adsorbate-free Ru (0001) facet, surface Ru atom (bonded to 9 Ru, and to N and Zr of the adsorbate; 0.1 Å above the adsorbate-free surface's top heavy atom) beside intact adsorbed ZrCp(NMe2)3, θ = 0.99 nm⁻²
functional: r2SCAN on r2SCAN+rVV10 geometries
remark: partly dissociated, with a bond stretched by over 18%
ground-state Bader charge of Ru: -0.01 e
Bader atomic charge q(Ru) in the core-hole final state, hole charge counted: -0.28 e